First-principles data

With RPBE//rev-vdW-DF2, we obtain for H loss from adsorbed cyclo[CH(SiH₂)CHCHCHCH] to give adsorbed cyclo[CH(SiH)CHCHCHCH] and adsorbed H on Sc/Si-terminated ScSi(010) (axes ordered c < a < b) (remark: the program warned about an electronic state) a transition-state energy relative to the adsorbed reactant of 0.77 eV.
Calculations on a single Cu adatom on the Mo(110) surface whose outermost layer is one-quarter Ni with transition-state theory on PBEsol with r²SCAN+rVV10's prefactor (remark: not checked against measurements; the added element's arrangement is assumed) yield a surface-diffusion hop rate per path, lowest-barrier direction, 25 °C of 1500 s⁻¹, a surface-diffusion hop rate per path, lowest-barrier direction, 100 °C of 110000 s⁻¹, a surface-diffusion hop rate per path, lowest-barrier direction, 250 °C of 1.5e+07 s⁻¹ and a surface-diffusion hop rate per path, lowest-barrier direction, 400 °C of 2.2e+08 s⁻¹.
With B2GP-PLYP-D3(BJ)//ωB97X-D3(BJ), we obtain for the breakup of a free Ru(OH) molecule into atomic ruthenium and OH⁻ on electron capture (remark: not checked against measurements; an atom's spin-orbit lowering may be too small) a 0 K thermochemical threshold energy of 1.52 eV.
With r²SCAN+rVV10//rev-vdW-DF2, we obtain for the reaction Co(tmeda)Cl2(g) + 2 SiH3N(CH3)2(g) → CoSi2(s) + tmeda(g) + 2 HN(CH3)2(g) + H2(g) + 2 HCl(g) (tmeda: tetramethylethylenediamine) (remark: this method missed its lab check, putting depositions too far uphill) a reaction energy from total electronic energies of 0.37 eV, a reaction free energy at 200 °C with each gas at 1 bar of -1.33 eV, a reaction free energy at 300 °C with each gas at 1 bar of -1.68 eV and a reaction free energy at 400 °C with each gas at 1 bar of -2.03 eV.
Calculations on gaseous Si3Cl8 (name: octachlorotrisilane) with binary-encounter-Bethe (BEB) theory on Hartree-Fock orbitals with an ωB97M-V threshold yield a peak electron-impact total ionization cross section (TICS) of 30.4 Å².
With RPBE, we obtain for an N dangling bond (backed by three Ga) near the interface of Al2O3 on GaN(0001) (1.0 Å into the GaN from interface 2, the N face, (000-1), of GaN against Al2O3, total charge 0, reaction: N• + H2 → N-H + H) (remark: one path at one site in one model; the start is hardly a minimum; not checked against measurements) an initial-state energy on the reaction path, measured from the bare neutral dangling bond and isolated H₂ of 0.90 eV.
Calculations on a RuAl(110)/FE-HfO₂(001) (Pca2_1)/RuAl(110) junction at zero bias (short circuit) (8 cation layers, mismatch taken up by straining the CsCl-type RuAl, abrupt interfaces, no domain walls, P = 0 taken at cubic fluorite) with LDA on r²SCAN+rVV10 geometries (remark: not checked against measurements) yield an electric field across the film thickness (negative when opposing the polarisation) of 2.4 MV/cm.
With LAK on r²SCAN geometries, we obtain for heavily Sb-doped ZnO (P6₃mc) at a doping level of 8.8×10²⁰ cm⁻³ (2.08% of Zn replaced) (non-SOC calculation, ordered array of charge-neutral dopants, undoped r2SCAN cell parameters, dopant point group 3m) (remark: not checked against measurements; another form is close in energy, and other methods may prefer it) a ΔE_VBM (doped minus undoped, host cores aligned) of 0.025 eV, a remaining spectral weight at the top of the valence band of 84 %, a Sb character of the VBM of 0.0 %, a CBM shift upon doping, with host-core alignment of 0.314 eV, a spectral weight retained by the conduction band edge of 75 % and an antimony character of the conduction band edge of 8.5 %.
With HSE06-D3(BJ)//r²SCAN+rVV10, we obtain for the etch step (*Si)2(*SiH)SiH + HCl(g) → (*Si)2SiHCl + *SiH2 (HCl breaking the Si-Si dimer bond; biaxially strained by -2%) on hydrogen-passivated Si(100)-2×1 surface with one hydrogen atom on each dimer atom (simulation cell of 1.14 nm²) (remark: r2SCAN+rVV10 missed its lab check on barriers) an intrinsic activation barrier (referenced to the adsorbed reactants) of 1.47 eV, an E(TS) − E(separated reactants) of 1.29 eV, an Ea,rev of 2.17 eV and an overall barrier height (largest energy of any state relative to any preceding state) of 1.47 eV.
With r2SCAN, we obtain for a Zn atom (bonded to 4 O; 2.86 Å from the defect) at an O vacancy (charge 0; the missing O was bonded to 2 In and 1 Ga; nearest metals Ga at 1.7 Å, In at 2.0 Å, In at 2.5 Å, Zn at 2.9 Å and In at 3.0 Å) in InGaZnO₄ quenched into the amorphous state at 270 K ps⁻¹ (remark: such values missed their lab check; a learned potential made the glass) a ⁶⁷Zn quadrupolar coupling constant C_Q of 24.1 MHz and an electric field gradient asymmetry parameter of 0.68.
Calculations on the reaction N-H* + HfCl4 → N-HfCl3* + HCl on a-Si₃N₄ with 4.3 NH₂/nm² and 4.3 NH/nm² (at a gas pressure of 10 Pa, in a 1.16 nm² simulation cell) with transition-state theory on r²SCAN+rVV10 (remark: this method missed its lab check on sticking probabilities; its edge-sharing tetrahedra may be unusually reactive; one patch of a glass that a learned potential made; the slab has a lower form) yield an Arrhenius activation energy Ea with the adsorbed state as initial state, T = 250 °C of 0.66 eV, a log10 of the frequency factor for reaction of the adsorbed molecule in s⁻¹ at 250 °C of 12.0, a log10 of the first-order rate constant for reaction of the adsorbed species, in s⁻¹, at 250 °C of 5.7, a lg(k_rev/s⁻¹), T = 250 °C of 12.5 and a log10 of the reactive uptake coefficient at 250 °C of 0.0.
Calculations on the F_O defect in a-In-Ga-Zn-O with a cation ratio of In:Ga:Zn = 4:2:3 (at the position of a host O atom formerly bound to In (2.05 Å), In (2.10 Å) and In (2.11 Å)) with HISS (remark: a learned potential made the glass; not checked against measurements; one site in one model) yield a (+/-) defect level below the bottom of the conduction band of -0.36 eV.
Calculations on SiH4 adsorbed on Rh(111) precovered with 1.3 acac per nm² (1.57 nm² cell, acac: acetylacetonate) with rev-vdW-DF2 (remark: it may split as it lands) yield a net QTAIM charge on the adsorbate of 0.01 e, a ΔΦ (after minus before adsorption) of 0.07 eV and an upper end of the adsorbate's harmonic vibrational spectrum of 2195 cm-1.
Calculations on the etch step (*O)3SiF + ClF3(g) → (*O)2SiF2 + *OClF2 (ClF3 breaking the Si-O back bond) on amorphous SiO2 with 4.1 OH per nm² (at the Si that starts bonded to F at 1.59, O at 1.60, O at 1.61 and O at 1.63 Å, whose 1.63 Å bond breaks, 1.45 nm² cell) with transition-state theory on RPBE//r²SCAN+rVV10 (remark: r2SCAN+rVV10 missed its lab check on barriers; a lower path may exist; one patch of a glass that a learned potential made; one site of one small amorphous model; the reference surface relaxed to a lower form; the surface is metastable, as it has a lower form) yield a log10 of the elementary-step rate per free surface site in s⁻¹ from the gas at p = 1 Torr and T = 25 °C of -21.5, a log10 of the elementary-step rate per free surface site in s⁻¹ from the gas at p = 1 Torr and T = 250 °C of -12.0 and a log10 of the elementary-step rate per free surface site in s⁻¹ from the gas at p = 1 Torr and T = 600 °C of -6.8.
With rev-vdW-DF2, we obtain for the elementary step MoO(NH₃)Cl₄* → MoO(NH₂)Cl₄* + H* on β-Mo₂N(001) (Mo/N termination) (remark: this method puts whole depositions too far uphill) a ΔrE for separately adsorbed species of 0.03 eV.
With ωB97M-V//r²SCAN+rVV10, we obtain for 1,2-ethanedithiol adsorbed on amorphous Al₂O₃ with 7.2 OH per 100 Å² of surface (A = 1.11 nm² per cell) (remark: not checked against measurements; one patch of a glass that a learned potential made; the slab has a lower form) a molecular ΔE_ads (negative for binding) of -0.97 eV.
Calculations on (cyclopentadienyl)tris(dimethylamido)hafnium adsorbed on a full inhibitor layer of pyridine (bound by pyridine → C5H4N* + ½ H2; 4.7 per nm²) on Cu (111), bare (A = 1.48 nm² per cell) with rev-vdW-DF2//r²SCAN+rVV10 (remark: not checked against measurements) yield a molecular ΔE_ads (negative for binding) of -0.55 eV.
Calculations on wurtzite-structure GaN containing 12.5 at.% calcium and 12.5 at.% tin relative to total cations (fully relaxed, single Ga₃₆Ca₆Sn₆N₄₈ SQS, single domain) with LDA (remark: not checked against measurements) yield an elastic stiffness C11 of 282 GPa, an elastic stiffness C12 of 126 GPa, an elastic stiffness C13 of 104 GPa, an elastic stiffness C33 of 284 GPa and an elastic stiffness C44 of 73 GPa.
With DD-r²SCAN, we obtain for a F–Cl defect pair (F_O–Cl_O) in monoclinic ZrO₂ (P2₁/c) (most favourable atomic arrangement for each defect charge) (remark: not checked against measurements) a defect relaxation volume in charge state +1 at EF = E_VBM of 3.4 Å³ and a trace of the relaxation volume tensor for q = +1, EF at the CBM of 3.7 Å³.
Calculations on the gas-phase reaction EtCpH → cyclo[C(CHCH3)CHCHCHCH] + H2 (EtCpH: 1-ethylcyclopentadiene) with r²SCAN-D4//PBE0-D3(BJ) (remark: not checked against measurements) yield a reaction enthalpy at 298 K of 100.0 kJ/mol.
Calculations on an isolated pair of neutral Kr and Rh atoms (lowest electronic state found, relative to the separate atoms) with scalar-relativistic PBE0 (remark: not checked against measurements) yield a potential energy of interaction with the atoms 2.2 Å apart of 0.527 eV, a potential energy of interaction with the atoms 2.4 Å apart of 0.184 eV, a potential energy of interaction with the atoms 2.6 Å apart of 0.139 eV, a potential energy of interaction with the atoms 2.8 Å apart of 0.119 eV and a potential energy of interaction with the atoms 3 Å apart of 0.054 eV.
Calculations on the surface reaction BH₂_ads → BH_ads + H_ads on single-crystal Ru(101̄1) with RPBE//rev-vdW-DF2 yield a transition-state energy relative to the adsorbed reactant of 0.04 eV.
Calculations on tetragonal LiRuSn₄ (I4/mcm) (at the r2SCAN equilibrium geometry) with PBEsol + Boltzmann transport with a constant mean free path (remark: the same calculation in r2SCAN missed its lab check; so anisotropic that a polycrystal's value can lie far from the mean) yield an apparent carrier conc. n_Hall at 295 K (from magnitude of avg. RH) of 0.662 ×10²² cm⁻³ and a carrier Hall mobility normalised to a mean free path of 1 nm at 295 K of 4.67 cm²/Vs.
With LAK on r²SCAN geometries, we obtain for an O atom (neighbours Ga at 1.89 Å (which has 3 O), Ga at 1.92 Å (4 O), In at 2.24 Å (6 O); 2.03 Å from the defect) at an O vacancy holding one H (charge 0; as H on metal; the missing O was bonded to 3 Ga; nearest metals Ga at 1.6 Å, Ga at 1.9 Å, Ga at 2.3 Å, Ga at 3.4 Å and Ga at 3.6 Å) in a-InGaO (In:Ga = 1:5) (remark: a learned potential made the glass; this form is never the stable one in HSE06) a s-orbital spin population in the atom's PAW sphere of 0.007 electrons and a p spin population ρp inside the atom's PAW sphere of 0.068 electrons.